Calculated properties

formula, case, functional, remark, defect formation energy at the boundary minus that of the same defect in bulk RhAl [eV]
Al SIA migration along the Σ5(310)[001] STGB in RhAl (CsCl prototype), -, DFT (PBEsol), not checked against measurements, -7.36
diffusion of the Rh vacancy along the coincidence interface of RhAl(110) with O-terminated α-quartz SiO2(0001), "coincidence-site match of 10:6 surface cells, θ = 0°, SiO₂ strain 0.9%, -1.1%", DFT (PBEsol), "the same calculation in r2SCAN missed its lab check; an idealized interface; metastable, as the host can rebuild around the defect", -1.60